Q: What does r2SCAN give for an O atom (bonded to 2 Ga and 1 Zn; to 1 In, 2 Ga and 1 Zn without the defect; 2.33 Å from the defect) at interstitial H (charge -1; as a hydroxyl; nearest metals Zn at 2.6 Å, Zn at 2.6 Å, In at 2.7 Å, Ga at 2.8 Å and Ga at 3.1 Å) in underdense amorphous InGaZnO$_{4}$ of density 4.75 g/cm³ (remark: not checked against measurements; a learned potential made the glass; metals trap two of the electrons, and in HSE06 such forms are almost never as stable as charge +1; without the cell's charged background, about 0.2 eV higher per unit of positive charge; with the core hole its sign may differ)?
A: The initial-state O 1s binding-energy shift (relative to its element's mean in the defect-free film) is -0.46 eV and the initial-state O 1s binding-energy shift (relative to the same atom without the defect) is -1.11 eV.